When K3Sr2AmO6 in No. 12 is calculated with DFT (r2SCAN), the m_h at 9° to [100] is 6.3 m_e, the hole effective mass along the b axis is 7.4 m_e and the hole effective mass at 9° from the c* axis is 13 m_e.
When ScSiSe3 in R-3 is calculated with r2SCAN+rVV10, the hole effective mass in the ab plane is 2.5 m_e and the effective hole mass along the crystallographic c axis is 1.6 m_e.
We ran r2SCAN+rVV10 on Sr3PbBr8 in C222 and found that its effective hole mass along the crystallographic c axis is 1.2 m_e, its hole eff. mass (a direction) is 2.1 m_e and its hole effective mass along the b axis is 32 m_e.
We ran DFT (r2SCAN) on LiBH3 in No. 12 and found that its hole effective mass at 19° from the c* axis is 0.48 m_e, its hole effective mass along the b axis is 4.2 m_e and its m_h at 19° to [100] is 4.3 m_e.
When Na2CdSi2S6 in No. 9 is calculated with DFT (r2SCAN), the hole effective mass along the b axis is 2.0 m_e, the valence-band hole effective mass at an angle of 5° to c is 2.4 m_e and the hole effective mass m_h* at 5° from the (100) normal is 4.1 m_e.
When Ba2LaPuO6 in No. 14 is calculated with DFT (r2SCAN), the effective hole mass along the crystallographic c axis is 5.7 m_e and the hole effective mass along the b axis is 8.1 m_e.
When RbTiSe2S in No. 2 is calculated with r2SCAN+rVV10, the hole effective mass at 19° from the c* axis is 0.45 m_e, the m_h* (13° from b) is 1.0 m_e and the hole effective mass along a direction 22° from [11−1] is 7.6 m_e.
We ran DFT (r2SCAN) on K2PuSi2O6 in No. 166 and found that its hole effective mass in the ab plane is 2.4 m_e and its effective hole mass along the crystallographic c axis is 1.7 m_e.
We ran r2SCAN+rVV10 on Na2CdSnSe2S2 in No. 5 and found that its hole effective mass along the b axis is 1.3 m_e, its m_h at 4° to [100] is 1.4 m_e and its hole effective mass at 4° from the c* axis is 2.1 m_e.
We ran r2SCAN+U on ZnVSi2O6 in No. 15 and found that its valence-band hole effective mass at an angle of 5° to c is 12 m_e.
When ordered Mg0.5Hg0.5SiAs2 in No. 82 is calculated with DFT (r2SCAN), the hole effective mass in the ab plane is 0.56 m_e and the effective hole mass along the crystallographic c axis is 0.41 m_e.
We ran r2SCAN+rVV10 on C11H9Br3Cu2N2O2 in No. 2 and found that its hole effective mass along a direction 3° from [10−1] is 14 m_e.
When C3H4KN3OS3 in P-1 is calculated with r2SCAN+rVV10, the hole effective mass m_h* at 2° from the (100) normal is 3.5 m_e and the valence-band hole effective mass at an angle of 2° to c is 5.2 m_e.
We ran r2SCAN+U+rVV10 on CoRe2O8·4H2O in No. 2 and found that its m_h* (15° from b) is 48 m_e.
When TlIn2AcBr6 in No. 146 is calculated with r2SCAN+rVV10, the hole effective mass in the ab plane is 2.2 m_e and the effective hole mass along the crystallographic c axis is 1.7 m_e.
We ran r2SCAN+U on LaCrTeO6 in No. 163 and found that its hole effective mass in the ab plane is 7.5 m_e and its effective hole mass along the crystallographic c axis is 21 m_e.